With rev-vdW-DF2, we obtain for S3Se5W4 [Pm] (+1.6% equibiaxial strain in (001)) a hole mass (harmonic mean over directions) of 0.739 m_e, an energy relative to the unstrained cell of 7.292 meV/atom and a mean in-plane stress, positive in tension of 3.736 GPa.

Calculations on GeSc2Se4 [P-1] with DFT-r2SCAN yield a hole mass (harmonic mean over directions) of 0.446 m_e and an energy relative to the C2/m order of 7.082 meV/atom.

Calculations on Mg2MnSe3 [Imm2] (at 4 GPa) with DFT-PBEsol (remark: doubtful) yield a hole mass (harmonic mean over directions) of 0.457 m_e.

With DFT-PBEsol, we obtain for AuLa5S8 [I-4] a hole mass (harmonic mean over directions) of 0.966 m_e.

Calculations on Pb2SSe7Sn6 [Cm] ((010) biaxial strain, ε_∥ = +2%, ε_⊥ = 0) with r2SCAN+rVV10 yield a hole mass (harmonic mean over directions) of 0.274 m_e, an energy relative to the unstrained cell of 3.155 meV/atom and a mean in-plane stress, positive in tension of 0.900 GPa.

Calculations on Mg2Zn3Se2O3 [P1] with DFT-r2SCAN yield a hole mass (harmonic mean over directions) of 1.850 m_e.

Calculations on Cs2TlAlCl6 [Fm-3m] (+1.5% biaxial strain in the (111) plane, other dimensions held) with DFT-r2SCAN yield a hole mass (harmonic mean over directions) of 1.500 m_e, an energy relative to the unstrained cell of 1.510 meV/atom and a mean in-plane stress, positive in tension of 0.684 GPa.

Calculations on C18H16Cl2N4O2Se2 [P-1] with MGGAC yield a hole mass (harmonic mean over directions) of 5.124 m_e.

Experimentally, AlAs (F-43m) has a shear modulus of 42.4 GPa and a Young's modulus of 116 GPa. Calculations on AlAs [Pa-3] with DFT-PBEsol yield a hole mass (harmonic mean over directions) of 0.111 m_e, a shear modulus (Hill average) of 42.34 GPa, a Young's modulus (Hill average) of 106.1 GPa, an elastic constant C11 of 124.9 GPa and an elastic constant C12 of 45.11 GPa.

Calculations on RbAgSiF6 [P312] with DFT-HSE06 (remark: doubtful) yield a hole mass (harmonic mean over directions) of 8.402 m_e.

Calculations on AgBiCa2Te4 [P2/m] with DFT-r2SCAN yield a hole mass (harmonic mean over directions) of 0.348 m_e, a shear modulus (Hill average) of 21.05 GPa, a Young's modulus (Hill average) of 54.49 GPa, a Poisson's ratio (Hill average) of 0.295 and a longitudinal speed of sound in a polycrystal of 3.481 km/s.

Calculations on C20H16Br2 [P-1] (P = 3 GPa) with r2SCAN+D4 yield a hole mass (harmonic mean over directions) of 2.498 m_e.

With DFT (LDA), we obtain for MgO4Zn3 [Cm] a hole mass (harmonic mean over directions) of 0.664 m_e.

Calculations on C4H8N10O8 [P-1] (-1.6% equibiaxial strain in (010)) with r2SCAN+D3(BJ) (remark: doubtful) yield a hole mass (harmonic mean over directions) of 5.385 m_e.

Calculations on phenacite-type Ge3N4 (+1.2% [1-100]/[11-20] shear strain) with PBEsol+D3(BJ) (remark: doubtful) yield a hole mass (harmonic mean over directions) of 7.725 m_e.

With DFT-PBEsol, we obtain for Al5As2P3 [C2] a hole mass (harmonic mean over directions) of 0.303 m_e.

Calculations on C10H4N4S4 [P21/c] with r2SCAN+rVV10 (remark: doubtful) yield a hole mass (harmonic mean over directions) of 1.108 m_e.

Calculations on CdMgS2 [P3m1] ((10-10) biaxial strain, ε_∥ = +2%, ε_⊥ = 0) with DFT-r2SCAN yield a hole mass (harmonic mean over directions) of 0.595 m_e, an energy relative to the unstrained cell of 7.711 meV/atom and a mean in-plane stress, positive in tension of 2.471 GPa.

With DFT-PBEsol, we obtain for K2PdS2 [Pbam] a hole mass (harmonic mean over directions) of 1.260 m_e, a shear modulus (Hill average) of 16.34 GPa, a Young's modulus (Hill average) of 42.52 GPa, an energy relative to the Immm structure of 25.81 meV/atom and a Poisson's ratio (Hill average) of 0.301.

With PBEsol+D3(BJ), we obtain for CF4 [C2/c] (remark: doubtful) a hole mass (harmonic mean over directions) of 8.352 m_e.

Calculations on Zn2SSe [R3m] (at 3 GPa) with GLLB-SC yield a hole mass (harmonic mean over directions) of 0.336 m_e.

Calculations on C6N6O3 [P21] (+0.75% equibiaxial strain in (001)) with r2SCAN+rVV10 (remark: doubtful) yield a hole mass (harmonic mean over directions) of 4.673 m_e.

With DFT-r2SCAN, we obtain for Mg4Pb6S5Se4Te [Pm] a hole mass (harmonic mean over directions) of 0.236 m_e.

With DFT-PBEsol, we obtain for 2H-BaNiO3 (-2% equibiaxial strain in (11-20)) a hole mass (harmonic mean over directions) of 1.869 m_e, an energy relative to the unstrained cell of 7.761 meV/atom and a mean in-plane stress, positive in tension of -4.681 GPa.